Calculated properties

compound & symmetry & functional & result \\
\hline
BaAuAl6 & P4/mmm & DFT (r2SCAN) & average Bader charge of Ba 1.10 e; average Bader charge of Au -3.49 e; average Bader charge of Al 0.40 e \\
Fe(NH$_{3}$)$_{2}$PO$_{4}$ & Pnma, #62 & r²SCAN+U & ΔE to next VB (same spin) 0.00 eV \\
GaNbF6 & P312 & hybrid DFT (HSE06) & calculated band gap 4.3 eV \\
RbSc$_{3}$F$_{10}$ & Pmma, #51 & DFT (r2SCAN) & average Bader charge of Rb 0.93 e; average Bader charge of Sc 2.28 e; average Bader charge of F -0.78 e \\